Calculated properties

rev-vdW-DF2 predicts that O2 on O/Rh(211) at an O precoverage of 7.5 atoms/nm² (1.07 nm² cell) (remark: an adsorbed state may be short-lived) has a shortest bond from adsorbate O to surface Rh of 1.94 Å and a O-O bond length within the adsorbate of 1.33 Å.